First-principles data

With r²SCAN+rVV10, we obtain for NiSi (011) (Pnma) grown on CdF2 (111) (Fm-3m) a shortest nearest-neighbor distance across the interface of 1.66 Å and a dipole-induced potential shift at the interface of 0.368 eV. With r²SCAN+rVV10, we obtain for Ag (111) (Fm-3m) grown on CaWO4 (101) (I41/a) a shortest nearest-neighbor distance across the interface of 2.44 Å and a dipole-induced potential shift at the interface of 0.926 eV. Calculations on MoP (10-10) (P-6m2) grown on 4H SiC (10-10) with r²SCAN+rVV10 yield a shortest nearest-neighbor distance across the interface of 1.87 Å and a dipole-induced potential shift at the interface of 0.632 eV. With r²SCAN+rVV10, we obtain for HfB12 (100) (Fm-3m) grown on MgS (100) (Fm-3m) a shortest nearest-neighbor distance across the interface of 1.98 Å and a dipole-induced potential shift at the interface of 0.961 eV. Calculations on Li2S (111) (Fm-3m) grown on Si (111) (Fd-3m), coincidence cell 2 with r²SCAN+rVV10 yield a shortest nearest-neighbor distance across the interface of 2.23 Å. With r²SCAN+rVV10, we obtain for Co2Si (100) (Pnma) grown on BN (100) (F-43m) a shortest nearest-neighbor distance across the interface of 1.92 Å and a dipole-induced potential shift at the interface of -0.733 eV. Calculations on LaZn5 (10-10) (P6/mmm) grown on MgBr2 (0001) (P-3m1), coincidence cell 2 with r²SCAN+rVV10 yield a shortest nearest-neighbor distance across the interface of 2.95 Å and a dipole-induced potential shift at the interface of 0.710 eV. With r²SCAN+rVV10, we obtain for VRh3 (110) (Pm-3m) grown on AlGaN2 (100) (Pmc21) [wurtzite (11-20)], coincidence cell 3 a shortest nearest-neighbor distance across the interface of 1.80 Å and a dipole-induced potential shift at the interface of -0.282 eV.